PBEsol gives Gd<sub>2</sub>B<sub>3</sub>C<sub>2</sub> (Cmmm, No. 65) a current-weighted MFP at 300 K of 6.2 nm and an unsigned degree of spin polarization of the electric current of 0.0 %.
PBEsol gives Heusler Ir<sub>2</sub>MnGa a current-weighted MFP at 300 K of 5.2 nm and an unsigned degree of spin polarization of the electric current of 0.0 %.
PBEsol gives brezinaite (Cr3S4) (C2/m) a current-weighted MFP at 300 K of 1.6 nm and an unsigned degree of spin polarization of the electric current of 0.0 %.
PBEsol gives Mn<sub>3</sub>Pt<sub>5</sub> intermetallic (Cmmm, No. 65) a current-weighted MFP at 300 K of 17 nm and a current spin polarization (majority spin positive) of 49 %.
PBEsol gives ScFe<sub>6</sub>Sn<sub>4</sub>Ge<sub>2</sub> (scandium iron tin germanide) (P6/mmm, No. 191) a current-weighted MFP at 300 K of 1.9 nm and an unsigned degree of spin polarization of the electric current of 0.0 %.
PBEsol predicts that CrZn8 (I4/mmm) has a current-weighted MFP at 300 K of 11 nm and a current spin polarization (majority spin positive) of 13 %.
PBEsol predicts that NpP (Fm-3m) has a current-weighted MFP at 300 K of 12 nm and a current spin polarization (majority spin positive) of -71 %.
PBEsol predicts that Fe<sub>3</sub>Pt<sub>2</sub> intermetallic (P4/mmm, No. 123) has a current-weighted MFP at 300 K of 31 nm and a current spin polarization (majority spin positive) of 86 %.